Simulation summary

| crystal | system | theory | remark | result |
|---|---|---|---|---|
| O(2×1)/Mo(110) with threefold-hollow adsorption at θ_O = 0.5 | Si atom (bonded to 2 H, and to 3 Mo of the surface) of intact adsorbed Si2H6, coverage 0.89 per nm² | RPBE ΔSCF on r2SCAN+rVV10 geometries | not checked against measurements; partly dissociated, with a bond stretched by over 18% | Si 2p3/2 XPS chemical shift vs. Si bonded to 3 H and Si in Si2H6 vapor with the adsorbate-free substrate's work function added -2.20 eV |
| Ir(111) surface with a 1/4 ML (2×2) oxygen overlayer in fcc hollow sites | Si atom (in C6H19N3Si; bonded to 3 N, and to O of the surface) of reacted SiH(NMe2)3 (rearranged), coverage 0.98 per nm² | RPBE ΔSCF on r2SCAN+rVV10 geometries | not checked against measurements; other products may be lower; the hole is probably overscreened in this small cell | core-level Si 2p3/2 binding-energy shift (relative to Si bonded to H and 3 N in gaseous SiH(NMe2)3, after adding the adsorbate-free surface's work function) 1.34 eV |
| hydroxylated rutile SnO2(110), with 4.7 terminal OH and 4.7 bridging OH per nm² | Si atom (in C3H9Si; bonded to 3 C, and to O of the surface) of the adsorbed product of the step O-H* + SiMe3(NMe2) → O-SiMe3* + HNMe2, coverage 0.78 per nm² | r2SCAN ΔSCF on r2SCAN+rVV10 geometries | not checked against measurements; the product may have lower forms | Si 2p3/2 core-level shift relative to Si bonded to N and 3 C in gas-phase SiMe3(NMe2) -0.37 eV; initial-state part of the Si 2p3/2 shift (relative to Si bonded to N and 3 C in gaseous SiMe3(NMe2)) 0.48 eV; final-state (screening) part of the Si 2p3/2 shift (relative to Si bonded to N and 3 C in gaseous SiMe3(NMe2)) -0.85 eV |
| (101) face of alpha-cristobalite SiO2 carrying 4.9 hydroxyls per square nanometre as single silanols | Si atom (in C4H12NOSi; bonded to O, N and C, and to O of the surface) of the adsorbed product of the step O-SiMe2(NMe2)* + N2O → O-SiMe(NMe2)(OMe)* + N2 (earlier: SiMe2(NMe2)2 binds at O-H and loses NMe2 as HNMe2), coverage 0.61 per nm² | PBEsol ΔSCF on r2SCAN+rVV10 geometries | not checked against measurements; the product may have lower forms | ΔEb(Si 2p3/2) vs. gas-phase (CH3)2Si[N(CH3)2]2 (Si bonded to 2 N and 2 C) 1.68 eV |
| bare α-Al2O3 (0001) substrate | Si atom (bonded to 2 H and 2 Cl) of intact adsorbed SiH2Cl2, coverage 0.73 per nm² | r2SCAN ΔSCF on r2SCAN+rVV10 geometries | not checked against measurements; at best metastable, as a reacted form is lower | Si 2p3/2 core-level shift (CLS) referenced to Si with 2 H and 2 Cl neighbors in the free SiH2Cl2 molecule -0.25 eV; initial-state Si 2p3/2 binding-energy shift vs. Si bound to 2 H and 2 Cl in SiH2Cl2(g) 0.88 eV; final-state component of the Si 2p3/2 CLS vs Si bonded to 2 H and 2 Cl in SiH2Cl2(g) -1.13 eV |
| pristine RuAl (110) facet | Si atom (in ISi; bonded to I, and to 2 Ru of the surface) of reacted SiI4 (split into ISi (on Ru) and 3 × I (on Ru)), coverage 1.00 per nm² | RPBE ΔSCF on r2SCAN+rVV10 geometries | not checked against measurements; other products may be lower | Si 2p3/2 binding energy shift relative to Si bonded to 4 I in gas-phase SiI4, with the work function of the adsorbate-free surface added -4.32 eV |
| pristine TiN (100) facet | Si atom (in C3H9Si; bonded to 3 C, and to N of the surface) of the adsorbed product of the step SiMe3(NMe2) → SiMe3* + NMe2*, coverage 0.86 per nm² | PBEsol ΔSCF on r2SCAN+rVV10 geometries | not checked against measurements; the product may have lower forms; the hole is probably overscreened in this small cell | core-level Si 2p3/2 binding-energy shift (relative to Si bonded to N and 3 C in gaseous SiMe3(NMe2), after adding the adsorbate-free surface's work function) -1.44 eV |
| bare Ru(0001) | Si atom (bonded to N and 3 C) of intact adsorbed SiMe3(NMe2), coverage 0.99 per nm² | PBEsol ΔSCF on r2SCAN+rVV10 geometries | not checked against measurements; the hole is probably overscreened in this small cell | core-level Si 2p3/2 binding-energy shift (relative to Si bonded to N and 3 C in gaseous SiMe3(NMe2), after adding the adsorbate-free surface's work function) 0.31 eV |